zinc metavanadate (Amm2); MACE-MPA-0+D3(BJ) (machine-learned potential); frequency of the lowest Γ-point optical mode (negative values denote imaginary frequencies) 58.61 cm^-1